compound  space group  theory  theoretical band gap [eV]
CsNbI6  F-43m  hybrid DFT (HSE06)  1.21